compound & space group & case & method & remark & net magnetic moment μ [μB per atom] & observed \\
\hline
Sr$_3$NiN$_2$O & No. 123 & biaxially strained by +0.75% in the (001) plane & EV93 & - & 0.00 & - \\
RbCrTe$_2$ & No. 15 & - & r²SCANh & - & 0.00 & - \\
Ba3Mn2O3S4 & P63 & on the lattice of Ba3V2O3S4 & DFT (PBEsol) & - & 0.46 & - \\
Ti$_3$Fe$_3$CN$_5$ & No. 156 & - & DFT (PBEsol) & - & 0.22 & - \\
V$_5$TaSiC$_3$ & No. 156 & - & r2SCAN meta-GGA & - & 0.14 & - \\
Mg$_2$FeTaN$_4$ & No. 10 & - & BEEF-vdW & not the ground state & 0.00 & - \\
V$_2$RhS$_4$Se$_2$ & No. 156 & - & rMS-RPBEl & - & 0.20 & - \\
Heusler VCo$_2$Sn & - & - & r2SCAN meta-GGA & - & 0.75 & saturation moment per atom 0.302 μB (L2_1 Heusler) \\
CrRuFe$_2$P$_4$ & No. 6 & - & DFT-LDA & - & 0.24 & - \\
WNiCoCu & No. 216 & fixed WRhCoCu cell & DFT (PBEsol) & doubtful & 0.32 & - \\
V$_2$IrNi$_2$Si$_4$ & No. 156 & - & DFT (PBEsol) & - & 0.17 & - \\
VPt2S6 & R-3 & spins alternating (0001) planes & r2SCAN meta-GGA & - & 0.00 & - \\